Simulation summary

Task: estimate the HSE06-D3(BJ)//r2SCAN+rVV10 result for a neutral P atom on Si's site in Si(110):Cl (1.25 nm² supercell) (remark: r2SCAN+rVV10 missed its lab check; includes the strain of a crowded layer; its electronic state is in doubt).
Answer: E$_{seg}$(6→surface), negative = favourable 0.42 eV, energy change on moving the atom from the sixth layer to the second layer -0.05 eV, ΔE$_{seg}$(L6→L3), negative for favourable segregation 0.05 eV, segregation energy from layer 6 to layer 4, negative if favorable 0.02 eV and segregation energy from the sixth atomic layer to the top atomic layer, with that site's Cl gone to the gas as ½ Cl2 (negative if favourable) 0.21 eV

Q: What does HSE06-D3(BJ)//r2SCAN+rVV10 give for a neutral In atom on Ga's site in clean GaN(10-10), strained by −3.0% in its plane (1.24 nm² cell) (remark: r2SCAN+rVV10 missed its lab check)?
A: The E$_{seg}$(6→surface), negative = favourable is -0.37 eV, the energy change on moving the atom from the sixth layer to the second layer is 0.05 eV, the ΔE$_{seg}$(L6→L3), negative for favourable segregation is -0.10 eV and the segregation energy from layer 6 to layer 4, negative if favorable is -0.01 eV.

Q: What does RPBE//r2SCAN+rVV10 give for a neutral As atom on Ge's site in Ge(110):H (1.36 nm² supercell) (remark: r2SCAN+rVV10 missed its lab check)?
A: The E$_{seg}$(6→surface), negative = favourable is 0.34 eV, the energy change on moving the atom from the sixth layer to the second layer is 0.10 eV, the ΔE$_{seg}$(L6→L3), negative for favourable segregation is 0.03 eV, the segregation energy from layer 6 to layer 4, negative if favorable is -0.01 eV and the segregation energy from the sixth atomic layer to the top atomic layer, with that site's H gone to the gas as ½ H2 (negative if favourable) is -1.21 eV.

Q: What does HSE06-D3(BJ)//r2SCAN+rVV10 give for a neutral Al atom on Ga's site in clean GaN(10-10) (1.32 nm² cell) (remark: r2SCAN+rVV10 missed its lab check)?
A: The E$_{seg}$(6→surface), negative = favourable is 0.37 eV, the energy change on moving the atom from the sixth layer to the second layer is -0.09 eV, the ΔE$_{seg}$(L6→L3), negative for favourable segregation is 0.04 eV and the segregation energy from layer 6 to layer 4, negative if favorable is 0.00 eV.

Q: What does HSE06-D3(BJ)//r2SCAN+rVV10 give for a neutral S atom on Si's site in Si(110):H (1.25 nm² supercell) (remark: r2SCAN+rVV10 missed its lab check; includes a rearrangement of the surface)?
A: The E$_{seg}$(6→surface), negative = favourable is -0.70 eV.

Task: estimate the HSE06-D3(BJ)//r2SCAN+rVV10 result for a neutral Zn atom on Al's site in clean AlAs(110) (1.36 nm² cell) (remark: r2SCAN+rVV10 missed its lab check; its electronic state is in doubt; may include the trapping of the dopant's carrier).
Answer: E$_{seg}$(6→surface), negative = favourable -0.84 eV, energy change on moving the atom from the sixth layer to the second layer -0.28 eV, ΔE$_{seg}$(L6→L3), negative for favourable segregation -0.07 eV and segregation energy from layer 6 to layer 4, negative if favorable -0.02 eV

Q: What does RPBE//r2SCAN+rVV10 give for a neutral Mg atom on In's site in clean mixed-dimer InP(001)-(2×4) surface (2.77 nm² supercell) (remark: r2SCAN+rVV10 missed its lab check)?
A: The E$_{seg}$(6→surface), negative = favourable is 0.29 eV, the segregation energy from the sixth atomic layer to the second atomic layer (a fourfold site next to one cation) (negative if favourable) is -0.06 eV, the segregation energy from the sixth atomic layer to the second atomic layer (a fourfold site next to two cations) (negative if favourable) is 0.13 eV, the segregation energy from the sixth atomic layer to the second atomic layer (a threefold site next to one cation) (negative if favourable) is -0.06 eV and the segregation energy from layer 6 to layer 4, negative if favorable is -0.18 eV.

Task: estimate the r2SCAN+rVV10 result for a neutral C atom on N's site in bare InN(10$\bar{1}$0) surface (1.61 nm² supercell) (remark: this method missed its lab check).
Answer: E$_{seg}$(6→surface), negative = favourable -0.68 eV, energy change on moving the atom from the sixth layer to the second layer -0.44 eV, ΔE$_{seg}$(L6→L3), negative for favourable segregation -0.25 eV and segregation energy from layer 6 to layer 4, negative if favorable -0.08 eV